In$_4$PAsSb$_2$ (P$\bar{4}$m2) | WC | average volume per atom 30.3 Å³ per atom